DFT results

At the HSE06 hybrid DFT level, an oxygen–titanium defect pair (O$_{\mathrm{i}}$–Ti$_{\mathrm{Hf}}$) in monoclinic hafnium oxide in P2$_{1}$/c (charge +1, spin 1/2, about C1 symmetry, nucleus: O with 1 O at 1.36 Å and 3 Hf at 2.17 to 2.75 Å, part of the defect and with the most spin) shows a principal ¹⁷O hyperfine value (smallest in size) of 55.3 MHz, a principal ¹⁷O hyperfine value (middle in size) of 57.6 MHz, a principal ¹⁷O hyperfine value (largest in size) of -250 MHz and a core-polarization part of the isotropic ¹⁷O hyperfine coupling of 87.6 MHz. According to HSE06 hybrid DFT, Ge on Zr's site next to Sc on Zr's site in monoclinic ZrO2 in P21/c (charge 0, spin 1/2, about C1 symmetry, nucleus: O with 3 Zr at 2.11 to 2.17 Å and 1 O at 2.16 Å, 2.16 Å from the atom with the most spin) (remark: a lower, rearranged state exists) has a principal ¹⁷O hyperfine value (smallest in size) of 0.19 MHz, a principal ¹⁷O hyperfine value (middle in size) of 0.39 MHz, a principal ¹⁷O hyperfine value (largest in size) of -208 MHz and a core-polarization part of the isotropic ¹⁷O hyperfine coupling of 59.6 MHz.